Simulation summary

optB88-vdW//rev-vdW-DF2 run on Ti(NH)* → Ti* + NH* step on nitrogen/titanium-terminated TiN(100) (remark: the same calculation in rev-vdW-DF2 missed its lab check) finished: barrier height from the adsorbed reactant to the transition state = 2.17 eV
r²SCAN+rVV10 run on α-quartz SiO2(10-10) with 7.6 vicinal silanols per nm², etch step (*O)3Si(OH) + HF(g) + HF(g) → (*O)3SiF + HF(g) + H2O(g) (HF replacing OH, with a second HF as the proton's relay), 1.31 nm² cell finished: highest occupied level of the slab relative to the vacuum level before reaction = -8.50 eV, lowest unoccupied orbital energy of the initial slab on the absolute vacuum scale = -2.06 eV, highest occupied energy level of the slab relative to vacuum after the reaction step and removal of any gaseous product = -8.35 eV, position of the slab's lowest empty electronic level after the step and loss of any gaseous product (vacuum level set to zero) = -2.04 eV